DFT results

PET-OMat-S (machine-learned potential) gives MnNi2 (space group C2/m, #12) a volume of 10.7 Å³/atom. HSE03 predicts that C10H7F2N3O (space group P-1, #2) (pressurized to 0.5 GPa) has a calculated band gap of 4.05 eV. PBEsol+DMFT gives NbCo2Ge (space group Fm-3m, #225) a largest lasting moment of a d shell in the paramagnet of 0.534 μB, a largest instantaneous moment of a d shell of 1.680 μB and a mass enhancement of the quasiparticles of 1.817. rev-vdW-DF2 gives Sn3S2Se4 (space group P-3m1) (P-3m1 order with 17% unlike pairs) an energy of formation of -0.39 eV/atom.